DFT results

compound & theory & result \\
\hline
substitutional Rh at a lattice site 3.4 Å below the ferromagnetic Ni(100) surface & rev-vdW-DF2 & height h of Rh above the top atoms of the bare surface -3.43 angstrom; off-centre displacement of the rhodium atom 0.02 angstrom; nearest-neighbor Rh–Ni distance 2.49 angstrom; Bader effective charge of Rh -0.24 e; change in slab magnetic moment Δμ 0.3 Bohr magnetons; largest shift in a host atom's position 0.06 angstrom \\
Rh in place of one Mo atom 2.4 Å below the Si-terminated Mo3Si(110) surface & rev-vdW-DF2 & height h of Rh above the top atoms of the bare surface -2.43 angstrom; off-centre displacement of the rhodium atom 0.07 angstrom; nearest-neighbor Rh–Si distance 2.44 angstrom; nearest-neighbor Rh–Mo distance 2.54 angstrom; Bader effective charge of Rh -0.77 e; largest shift in a host atom's position 0.19 angstrom \\